Calculations on Os on Al's site in α-Al2O3 (R-3c) (charge 0, spin 1/2, about C3 symmetry) with r2SCAN on HSE06 geometries yield a net spin on all the Al atoms of 0.01 electrons, a net spin on all the O atoms of 0.22 electrons and a net spin on all the Os atoms of 0.77 electrons.
Calculations on the Al-Mg pair (Al_In–Mg_In) in bixbyite In2O3 (q = 0, S = 1/2, 6-fold and 6-fold coordinated In sites with mean O–In distances of 2.18 and 2.19 Å, approximate C1 symmetry) with r2SCAN on HSE06 geometries (remark: a lower, rearranged state exists) yield a net spin on all the Al atoms of -0.01 electrons, a net spin on all the In atoms of -0.02 electrons, a net spin on all the Mg atoms of 0.00 electrons and a net spin on all the O atoms of 1.03 electrons.
Calculations on Hf on Al's site next to interstitial H in wurtzite AlN (P63mc) (charge -1, spin 1/2, about C1 symmetry) with PBEsol on HSE06 geometries yield a net spin on all the Al atoms of 0.39 electrons, a net spin on all the H atoms of 0.00 electrons, a net spin on all the Hf atoms of 0.25 electrons and a net spin on all the N atoms of 0.35 electrons.
With DD-PBE0 on HSE06 geometries, we obtain for the Al-Al pair (Al_Ge–Al_Ge) in hexagonal GeO2 (q = -1, S = 1/2, approximately C1 symmetry) a net spin on all the Al atoms of -0.01 electrons, a net spin on all the Ge atoms of 0.00 electrons and a net spin on all the O atoms of 1.01 electrons.
Calculations on the Al-Mg pair (Al_Ga–Mg_Ga) in monoclinic Ga2O3 (q = 0, S = 1/2, 6-fold and 6-fold coordinated Ga sites with mean O–Ga distances of 2.00 and 2.00 Å, approximate C1 symmetry) with DD-PBE0 on HSE06 geometries yield a net spin on all the Al atoms of -0.01 electrons, a net spin on all the Ga atoms of -0.01 electrons, a net spin on all the Mg atoms of 0.00 electrons and a net spin on all the O atoms of 1.02 electrons.
Calculations on the Al-Si pair (Al_Zr–Si_Zr) in monoclinic ZrO2 (P2_1/c, No. 14) (q = 0, S = 1/2, approximately C1 symmetry) with DD-PBE0 on HSE06 geometries (remark: a lower, rearranged state exists) yield a net spin on all the Al atoms of 0.00 electrons, a net spin on all the O atoms of 1.02 electrons, a net spin on all the Si atoms of -0.01 electrons and a net spin on all the Zr atoms of -0.02 electrons.
Calculations on the Al-Ti pair (Al_Si–Ti_Si) in beta-Si3N4 (P6_3/m, No. 176) (q = 0, S = 1/2, approximately C1 symmetry) with DD-PBE0 on HSE06 geometries yield a net spin on all the Al atoms of 0.00 electrons, a net spin on all the N atoms of 1.00 electrons, a net spin on all the Si atoms of 0.00 electrons and a net spin on all the Ti atoms of 0.00 electrons.